DFT results

* hydrogen interstitial (H_i) in amorphous In-Ga oxide with In:Ga = 1:1: HSE06 (remark: a learned potential made the glass; not checked against measurements; some of its traps are shallow in r2SCAN, and may ionise in a larger cell) standard deviation σ across sites of the energy of H bound as O–H beside two trapped electrons with respect to hydridic H, both at charge -1 0.35 eV
* interstitial H in amorphous In-Ga-Zn oxide (In:Ga:Zn = 2:3:1): DD-PBE0 (remark: a learned potential made the glass; not checked against measurements; some of its traps are shallow in r2SCAN, and may ionise in a larger cell) standard deviation σ across sites of the energy of H bound as O–H beside two trapped electrons with respect to hydridic H, both at charge -1 0.41 eV
* interstitial H in amorphous In-Ga-Zn oxide (In:Ga:Zn = 3:1:1): HISS (remark: a learned potential made the glass; not checked against measurements; some of its traps are shallow in r2SCAN, and may ionise in a larger cell) standard deviation σ across sites of the energy of H bound as O–H beside two trapped electrons with respect to hydridic H, both at charge -1 0.43 eV
* H_i in a-In₂O₃: HSE06 (remark: a learned potential made the glass; not checked against measurements; some of its traps are shallow in r2SCAN, and may ionise in a larger cell) standard deviation σ across sites of the energy of H bound as O–H beside two trapped electrons with respect to hydridic H, both at charge -1 0.49 eV
* H at an interstitial site in amorphous In-Ga-Zn oxide (In:Ga:Zn = 1:1:2 at. ratio): DD-PBE0 (remark: a learned potential made the glass; not checked against measurements; some of its traps are shallow in r2SCAN, and may ionise in a larger cell) standard deviation σ across sites of the energy of H bound as O–H beside two trapped electrons with respect to hydridic H, both at charge -1 0.35 eV
* interstitial H in amorphous In-Zn oxide (In:Zn = 1:5): HISS (remark: a learned potential made the glass; not checked against measurements; some of its traps are shallow in r2SCAN, and may ionise in a larger cell) standard deviation σ across sites of the energy of H bound as O–H beside two trapped electrons with respect to hydridic H, both at charge -1 0.43 eV